With rev-vdW-DF2, we obtain for Al-terminated Al3Ta(110) with 17.2 F per nm² preadsorbed plus a further adsorbed F atom (supercell area of 1.4 nm²) (remark: the surface itself rearranges; the layer rearranges into a lower form than its reference; the layer has a lower arrangement that the search missed; may include a further rebuilding of the surface; the layer is metastable) a work function change upon adsorption, ΔΦ of 0.14 eV and a highest harmonic vibrational frequency of the adsorbate of 426 cm^-1.
Calculations on atomic Cl adsorbed on Al-terminated Al3Ti(110) precovered with 8.6 C per nm² (1.4 nm² cell) with rev-vdW-DF2 (remark: the surface itself rearranges; the layer rearranges into a lower form than its reference; may include a further rebuilding of the surface) yield a work function change upon adsorption, ΔΦ of -0.07 eV and a highest harmonic vibrational frequency of the adsorbate of 250 cm^-1.